{"compound": "Y2Ni3TiGe4", "space_group": "C222", "system": "Ga substituting for Ge (site 1 of 3), 1 in 12", "method": "HISS", "N(E) within ~0.4 eV of E_F [states/eV per atom]": 0.295}
{"compound": "HfNi2Cu", "space_group": "I4/mmm", "method": "HSEsol", "N(E) within ~0.4 eV of E_F [states/eV per atom]": 0.294}
{"compound": "Ti2RhPtCu2Al2", "space_group": "P-4m2", "system": "neutral Rh-on-Al antisite, 32-atom cell", "method": "r2SCAN+SOC", "N(E) within ~0.4 eV of E_F [states/eV per atom]": 0.589}
{"compound": "tetragonal Pt6HfSc", "space_group": "P4/mmm", "method": "r2SCAN+rVV10", "N(E) within ~0.4 eV of E_F [states/eV per atom]": 0.439}
{"compound": "Mg5AgZn2", "space_group": "Fmmm", "system": "neutral Ag vacancy, 32-atom cell", "method": "r2SCAN", "N(E) within ~0.4 eV of E_F [states/eV per atom]": 0.313}
{"compound": "Ta11Nb", "space_group": "C2/m", "system": "neutral Ta vacancy (site 3 of 5), 36-atom cell", "method": "mBEEF", "N(E) within ~0.4 eV of E_F [states/eV per atom]": 1.284}
{"compound": "triclinic Sn3Au5In6Ag", "space_group": "P1", "system": "Ga incorporated on the In sublattice (site 1 of 6), substitution level 1/12", "method": "HSEsol", "N(E) within ~0.4 eV of E_F [states/eV per atom]": 0.288}
{"compound": "rock salt ScN", "space_group": "Fm-3m", "method": "TPSS", "N(E) within ~0.4 eV of E_F [states/eV per atom]": 0.035}
{"compound": "tetragonal Al4CuRu3", "space_group": "P4/mmm", "method": "PBEsol", "N(E) within ~0.4 eV of E_F [states/eV per atom]": 0.412, "G_Hill [GPa]": 105.3, "VRH Young's modulus [GPa]": 267.7, "elastic stiffness constant C11 [GPa]": 353.1, "elastic stiffness constant C12 [GPa]": 91.57, "elastic stiffness constant C13 [GPa]": 141.7}
{"compound": "tetragonal HfCo2Si2", "space_group": "I4/mmm", "system": "Sb incorporated on the Si sublattice, substitution level 1/10", "method": "HSE06", "N(E) within ~0.4 eV of E_F [states/eV per atom]": 0.299}
{"compound": "tetragonal ZrCo2Si2", "space_group": "I4/mmm", "system": "Au incorporated on the Si sublattice, substitution level 1/10", "method": "r2SCAN", "N(E) within ~0.4 eV of E_F [states/eV per atom]": 0.539}
{"compound": "trigonal ordered HfSb0.5As0.25P0.25", "space_group": "P-3m1", "system": "neutral As-on-P antisite, supercell size: 32 atoms", "method": "BLYP", "N(E) within ~0.4 eV of E_F [states/eV per atom]": 0.278}
{"compound": "cubic Zn2HfMg", "space_group": "Fm-3m", "system": "Au incorporated on the Zn sublattice, substitution level 1/16", "method": "optB88-vdW", "N(E) within ~0.4 eV of E_F [states/eV per atom]": 0.330}
{"compound": "tetragonal Ag3SiTe4", "space_group": "I-42m", "system": "Ga incorporated on the Si sublattice, substitution level 1/5", "method": "r2SCAN", "N(E) within ~0.4 eV of E_F [states/eV per atom]": 0.505}
{"compound": "monoclinic SnPd6Mg5", "space_group": "P2/m", "system": "Li incorporated on the Pd sublattice (next to 7 Mg, 6 Pd and 1 Sn), substitution level 1/12", "method": "HSE06", "N(E) within ~0.4 eV of E_F [states/eV per atom]": 0.305}
{"compound": "hexagonal Co3Ti2Si", "space_group": "P6_3/mmc", "system": "Zr incorporated on the Ti sublattice, substitution level 1/12", "method": "r2SCAN", "N(E) within ~0.4 eV of E_F [states/eV per atom]": 0.941}
{"compound": "tetragonal Al3AgCo2", "space_group": "P4/mmm", "method": "PBEsol+SOC", "N(E) within ~0.4 eV of E_F [states/eV per atom]": 0.470}
{"compound": "tetragonal CuRbFCl2", "space_group": "I4/mcm", "system": "O incorporated on the F sublattice, substitution level 1/6", "method": "HSE06", "N(E) within ~0.4 eV of E_F [states/eV per atom]": 0.159}
{"compound": "Ti12In3Sn", "space_group": "Pmmm", "system": "Cd substituting for In (site 1 of 2), 1 in 6", "method": "r2SCAN", "N(E) within ~0.4 eV of E_F [states/eV per atom]": 1.339}
{"compound": "tetragonal GaNi2Ti2", "space_group": "P4/mbm", "system": "neutral missing Ni atom, supercell size: 30 atoms", "method": "PBEsol", "N(E) within ~0.4 eV of E_F [states/eV per atom]": 0.733}
{"compound": "tetragonal Mo5VGe2", "space_group": "P-4m2", "method": "optB88-vdW", "N(E) within ~0.4 eV of E_F [states/eV per atom]": 0.524}
{"compound": "tetragonal ordered Mg3In0.5Al0.5", "space_group": "P4/mmm", "system": "Mn incorporated on the Mg sublattice (next to 4 In and 8 Mg), substitution level 1/24", "method": "r2SCAN+rVV10", "N(E) within ~0.4 eV of E_F [states/eV per atom]": 0.401, "spin polarisation of the electronic states near the Fermi level [%]": -3.91, "maximum local spin moment [μ_B]": 4.215}
{"compound": "hexagonal SnTi2", "space_group": "P6_3/mmc", "system": "Bi incorporated on the Ti sublattice (11-fold site), substitution level 1/24", "method": "r2SCAN+SOC", "N(E) within ~0.4 eV of E_F [states/eV per atom]": 0.840}
{"compound": "rhombohedral CuCo7", "space_group": "R-3m", "method": "PBEsol", "N(E) within ~0.4 eV of E_F [states/eV per atom]": 1.047, "spin polarisation of the electronic states near the Fermi level [%]": -60.02, "G_Hill [GPa]": 107.2, "VRH Young's modulus [GPa]": 278.3, "elastic stiffness constant C11 [GPa]": 410.9, "elastic stiffness constant C12 [GPa]": 164.8}
{"compound": "NbRh3In2", "space_group": "P4/mmm", "method": "optB88-vdW", "N(E) within ~0.4 eV of E_F [states/eV per atom]": 0.558}
{"compound": "cubic NiRhV6", "space_group": "Pm-3", "method": "MS-B86bl", "N(E) within ~0.4 eV of E_F [states/eV per atom]": 1.054}
{"compound": "tetragonal ZrLaSi", "space_group": "P4/nmm", "method": "optPBE-vdW", "N(E) within ~0.4 eV of E_F [states/eV per atom]": 1.210}
{"compound": "monoclinic Ga3B5N4As4", "space_group": "Cm", "system": "neutral As-on-Ga antisite (next to 2 N), supercell size: 32 atoms", "method": "PBEsol", "N(E) within ~0.4 eV of E_F [states/eV per atom]": 0.116}
{"compound": "B2 IrAl", "space_group": "Pm-3m", "system": "Li substituting for Al, 1 in 16", "method": "vdW-DF3-opt1", "N(E) within ~0.4 eV of E_F [states/eV per atom]": 0.144}
{"compound": "Ba3OsRu2Rh3P6", "space_group": "F222", "method": "r2SCAN", "N(E) within ~0.4 eV of E_F [states/eV per atom]": 0.357, "ΔH_mix relative to BaRuRhP2 (I-4m2) and BaOsRhP2 (I-4m2) [meV per atom]": -1.783}
{"compound": "Nb3WAl2C2", "space_group": "P3m1", "system": "P substituting for C (next to 6 Nb), 1 in 8", "method": "HSE06", "N(E) within ~0.4 eV of E_F [states/eV per atom]": 0.309}
{"compound": "tetragonal Mo6WNb", "space_group": "P4/mmm", "system": "neutral missing Mo atom (site 3 of 3), supercell size: 32 atoms", "method": "OFR2", "N(E) within ~0.4 eV of E_F [states/eV per atom]": 0.586}